DFT results

revPBE0 gives Lu2CCl2 [R-3m] a calculated band gap of 2.48 eV.